Crystal & Space group & Method & Calculated direct band gap [eV] & Calculated energy gap including spin-orbit interaction [eV] & Calculated minimum vertical band gap in the presence of SOC [eV] \\
\hline
CoAgSe$_2$ & R$\bar{3}$m & HSE06 & 2.00 & 0.38 & 1.98 \\